Simulation summary

Ba4Zn3AgGe4 (I-42m, no. 121) by GGA-PBEsol -> compression modulus 33 GPa
Zn4InGaO7 (P6_3/mmc, no. 194), (0001)-plane biaxial strain: +2.4%, cell clamped out of plane by HSE -> calculated direct band gap 2.639 eV
Lu2InGe (Amm2, no. 38) by HSE -> density of states N(E) averaged over approximately EF ± 0.2 eV 0.460 states/eV per atom, average vF 5.160 10⁵ m/s
Pt7Pd (Fm-3m, no. 225) by PET-OMat-S (machine-learned potential) -> lowest optical phonon frequency at Γ (imaginary shown as negative) 82.34 cm-1